First-principles data

ωB97M-V/SMD//B3LYP-D4 with no outer waters predicts that [TaCl2(OH)4]− in water (octahedral, S = 0) has a Wiberg bond order from Ta to Cl of 0.54, a lowest Wiberg bond order from Ta to hydroxide of 0.87 and a highest Wiberg bond order from Ta to hydroxide of 0.89.